First-principles data

formula  case  functional  remark  lower bound on the uptake rate on Cu(111) relative to that on SiOCH at 150 °C, as log10  lower bound on the uptake rate on Cu(111) relative to that on SiOCH at 250 °C, as log10  lower bound on the uptake rate on Cu(111) relative to that on SiOCH at 350 °C, as log10  upper limit of the log10 uptake-rate ratio Cu(111)/SiOCH at 150 °C  upper limit of the log10 uptake-rate ratio Cu(111)/SiOCH at 250 °C  upper limit of the log10 uptake-rate ratio Cu(111)/SiOCH at 350 °C
bare Cu(111) versus methylated amorphous SiO2 (a model of SiOCH), with 2.8 Si-CH3 and 1.4 OH per nm²  initial uptake of (ethylcyclopentadienyl)(pyrrolyl)ruthenium after the inhibitor (dimethylamino)trimethylsilane (100 Pa; a full layer wherever it stays), precursor supplied at 10 Pa  transition-state theory on rev-vdW-DF2//r²SCAN+rVV10 (no better than guessing on published processes)  this method missed its lab check on sticking probabilities; first steps on ideal surfaces, not a film's selectivity; one patch of a glass that a learned potential made; the limits are for a further step that takes 1 s or no time; the slab may have a lower form; this approach missed its lab check on selectivity; uptake on Cu(111) may be too high; uptake on SiOCH is rough  9.7  7.1  5.4  18.8  9.6  7.4